Computed values

compound, symmetry, theory, average volume per atom [A^3/atom]
monoclinic La₇Rh₄Pd, #8, r2SCAN, 28
C18H26CuN4O4S2, P-1, r2SCAN+rVV10, 9
trigonal V₃Mn₈Ga, #156, r2SCAN, 13
Ba5Au2Zn5, C2/m, r2SCAN, 32
orthorhombic SrPd₂In₃, #63, r2SCAN, 23
EuTi(PO4)2, C2, r2SCAN, 13
rhombohedral La₂ZnMnO₆, #148, r2SCAN+U, 12
tetragonal Ac₂BiN, #129, r2SCAN+rVV10, 31